GLLB-SC run on trigonal ordered In0.25Ga0.75Se0.625S0.375 in P3m1, no. 156, -0.75% biaxial strain in the (0001) plane finished: theoretical energy band gap = 1.65 eV